Crystal & Symmetry & Case & Method & Remark & Result \\
\hline
monoclinic HfO2 & P21/c & Ta-Zr pair (Ta_Hf–Zr_Hf), charge 0, spin 1/2, about C1 symmetry, nucleus: Hf with 7 O at 2.04 to 2.26 Å, 3.29 Å from the atom with the most spin & r2SCAN on HSE06 geometries & - & net spin on the atom (in its Voronoi cell) 0.001 electrons \\
clean Ir(111) & - & ordered monolayer of the carboxylic acid C13H10O2 (R-COOH → RCOO* + ½ H2, R = biphenyl-4-yl), 3.93 molecules per square nanometre, with 2 in the computational cell & optB88-vdW on rev-vdW-DF2 geometries & not checked against measurements; noisy by about 0.05 eV & work function of the uncoated surface 5.78 eV \\
pristine anatase TiO2(101) & - & Al atom (bonded to 3 C, and to O of the surface) of intact adsorbed AlMe3, θ = 0.86 nm⁻² & r2SCAN ΔSCF on r2SCAN+rVV10 geometries & its lab check passed, but had no case like this; its calibration, in a metal, may not carry over & core-level Al 2p3/2 binding energy (from the vacuum level of the adsorbate-free surface, calibrated to one measured line) 77.78 eV \\
O_i near the a-Al2O3/bixbyite In2O3(001) interface & - & 0.0 Å into the amorphous Al2O3 from interface 2, bonded to 2 Al + 1 O at charge +2, bonded to 4 In at charge -2 & HISS & one site in one model; shallow levels aren't counted; the defect moves or rebonds away from this site & stable charge with the Fermi level at the VBM of bixbyite In2O3 2 e; stable charge with the Fermi level at the CBM of bixbyite In2O3 -2 e \\
Au(111) whose terrace holds 3.4 F atoms per nm² & - & etch step *AuF + *F → AuF2(g) (the Au is an adatom, and takes F from the terrace), simulation cell with a 1.16 nm² cross-section parallel to the surface & r2SCAN+rVV10 & not checked against measurements; the open-shell product is less sure & overall barrier (largest rise from any state to a later one, desorption included) 2.70 eV \\
wurtzite GaN & P63mc & Mn on Ga's site next to Zn on Ga's site, charge -1, spin 2, about Cs symmetry, nucleus: Zn with 4 N at 2.02 to 2.09 Å, part of the defect, 3.11 Å from the atom with the most spin & DD-PBE0 on HSE06 geometries & the isotropic part lacks core polarization & isotropic ⁶⁷Zn hyperfine coupling a 2.45 MHz; axial ⁶⁷Zn hyperfine coupling b (A∥ = a + 2b) -0.12 MHz \\
YCoSi2 & Cmcm & - & DFT (PBEsol) & not checked against measurements & product ρλ of resistivity and mean free path (constant mean free path, along a) 11.0 ×10⁻¹⁶ Ω m²; product ρλ of resistivity and mean free path (constant mean free path, along b) 31.2 ×10⁻¹⁶ Ω m²; product ρλ of resistivity and mean free path (constant mean free path, along c) 8.41 ×10⁻¹⁶ Ω m²; product ρλ of resistivity and mean free path (constant mean free path, averaged over directions) 12.4 ×10⁻¹⁶ Ω m² \\
ZnS & P63mc & cleavage fracture on (0001) planes, wurtzite, asymmetric cut between planes 2.34 Å apart, Zn outermost on one half, S on the other & PBEsol on rescaled r2SCAN geometries & not checked against measurements; may depend on the slab's thickness & relaxed work of separation (both faces together, in the 1×1 cell) 2.96 J/m²; rigid work of separation (both faces together, unrelaxed) 3.07 J/m² \\